First-principles data

wurtzite gallium mononitride (No. 186), P(N)-F(i) complex, ground-state structure at each charge state q / DD-r²SCAN (remark: not checked against measurements) / lowest eigenvalue of the elastic dipole tensor in charge state -1, with the Fermi level at the VBM (positive for lattice expansion): 26.1 eV / middle eigenvalue of the elastic dipole tensor, charge state -1, EF at the valence band maximum (positive for lattice expansion): 28.1 eV / largest principal value of the elastic dipole tensor in charge state -1 with the Fermi level at the VBM (positive for lattice expansion): 32.2 eV
baddeleyite (zirconium(IV) oxide), F(i)-H(i) complex, ground-state structure at each charge state q / DFT (r2SCAN) (remark: the supercell may bias an open shell's anisotropy; not checked against measurements) / lowest eigenvalue of the elastic dipole tensor in charge state +1, with the Fermi level at the VBM (positive for lattice expansion): -2.1 eV / middle eigenvalue of the elastic dipole tensor, charge state +1, EF at the valence band maximum (positive for lattice expansion): 2.7 eV / largest principal value of the elastic dipole tensor in charge state +1 with the Fermi level at the VBM (positive for lattice expansion): 8.3 eV